First-principles data

Au3Bi4Y3 in I-43d, cubic, O on the Bi site, in the growth that favours it most
functional: r2SCAN+rVV10 with HSE06 band edges
remark: further charges may be stable
ΔH_f (E_F = E_VBM + E_g/2): 3.73 eV

Bi2TeS2 in R3m, F on S's site, site 3a at 0 0 0.83, in the growth that favours it most
functional: r2SCAN+rVV10 with HSE06 band edges
ΔH_f (E_F = E_VBM + E_g/2): 0.21 eV

příbramite (CuSbSe2), F on the Se site, site 4c at 0.38 0.25 0.6, in the growth that favours it most
functional: r2SCAN+rVV10 with HSE06 band edges
ΔH_f (E_F = E_VBM + E_g/2): 1.25 eV

Ag5S6Sr2Y in C2/m, monoclinic, interstitial H atom, in the growth that favours it most
functional: r2SCAN with HSE06 band edges
ΔH_f (E_F = E_VBM + E_g/2): 1.44 eV

Cu3GaIn2Se6 in C2, monoclinic, In-on-Cu antisite defect, site 2b at 0 0.25 0.5, in the growth that favours it most
functional: r2SCAN with HSE06 band edges
remark: further charges may be stable
ΔH_f (E_F = E_VBM + E_g/2): 0.51 eV

Cu2MgSiTe4 in I-42m, tetragonal, Li on the Mg site, in the growth that favours it most
functional: r2SCAN+rVV10 with HSE06 band edges
ΔH_f (E_F = E_VBM + E_g/2): -0.18 eV

AsBePSi in Cc, monoclinic, Nb on the Si site, in the growth that favours it most
functional: r2SCAN with HSE06 band edges
ΔH_f (E_F = E_VBM + E_g/2): 2.65 eV

P4Zn in P4_12_12, tetragonal, missing Zn atom, in the growth that favours it most
functional: r2SCAN with HSE06 band edges
remark: further charges may be stable
ΔH_f (E_F = E_VBM + E_g/2): 0.54 eV